[rev-vdW-DF2] one Ir atom filling a single Zr vacancy 4.3 Å beneath the Si-terminated (021) facet of ZrSi2, c < a < b setting: Δz of Ir from the topmost clean-surface atoms (positive outward) = -4.56 Å, off-site displacement of Ir = 0.60 Å, shortest d(Ir–Si) = 2.45 Å, Bader charge on Ir = -1.27 e, largest atomic displacement in the host lattice = 0.28 Å
[ωB97M-V/SMD//B3LYP-D4] second transition state in the aqueous cleavage of the Ge-Ge bond of GeH(OH)2-GeH3 (a cluster model of germanium) by F⁻ with NH4⁺, 3 further explicit waters, etchant at 1 mol/L, its parts already together, direct path with no adduct; at this point: H transfer: charge of the central Ge in Knizia's intrinsic atomic orbital scheme = 1.50 e, leaving Ge atom charge (IAO) = -0.09 e
[r²SCAN+rVV10] Hf(NMe2)4 adsorbed on AlN(10-10), with one OH on each top Al and one H on each top N, coverage 1.08 per nm², intact (remark: the surface is metastable, as it has a lower form; at best metastable, as a reacted form is lower in r2SCAN+rVV10): surface preparation energy (distortion to the adsorption geometry) = 0.32 eV, adsorbate distortion energy = 0.56 eV, adsorbate-slab interaction energy, excluding deformation energies = -2.18 eV, non-local dispersion part of the adsorption energy = -0.85 eV
[harmonic transition-state theory on RPBE//rev-vdW-DF2] the reaction Ru(acac)2(CO)2* → Ru(acac)2(CO)* + CO* on Al-terminated RuAl(100), acac: acetylacetonate (remark: the barrier may be far too high, as the path may not begin at the reactant's lowest pose): log10 of the rate constant of the forward reaction in s⁻¹ at 200 °C = -13.4, log10 of the rate constant of the forward reaction in s⁻¹ at 300 °C = -8.9, log10 of the rate constant of the forward reaction in s⁻¹ at 400 °C = -5.7
[r²SCAN+rVV10 with HSE06 band edges] MgZnSe2 (space group P-4m2), N on Se's site, an ordered alloy (remark: a further charge may be stable; this method missed its lab check): highest stable defect charge state = 0.00 e, lower end of the stable charge-state range = -1 e
[PBEsol ΔSCF on r²SCAN geometries] amorphous Al2O3 between TaN(001) electrodes with 4.8 more O per nm², Ta atom (bonded to 5 N at 2.05 to 2.18 Å; 2.2 Å from the defect's centre; in the electrode's outer plane) at an O vacancy (2.0 Å into the amorphous Al2O3 from the electrode's outer plane) in a stack (remark: atoms' shifts narrowly missed their lab check; one small model of the interface; the stack has a lower, rebuilt form; includes a wider rearrangement of the stack): Ta 4f CLS vs. the same atom with the defect absent = -0.25 eV, initial-state contribution to the Ta 4f core-level shift relative to the same atom without the defect = -0.18 eV, Ta 4f chemical shift due to final-state effects, relative to the same atom in the defect-free system = -0.07 eV
[r²SCAN+rVV10//rev-vdW-DF2] surface reaction CH2C* → CHC* + H* over θ-CuAl2(101) (Al/Cu termination) (remark: not checked against measurements; the surface itself rearranges): reaction energy at infinite separation of the adsorbed species = 0.12 eV
[DD-RSH-CAM] tetragonal barium titanate, Sr replacing Ba (remark: the perfect host is probably unstable at 0 K; a further charge may be stable): single stable charge state of the dopant = 0.00 e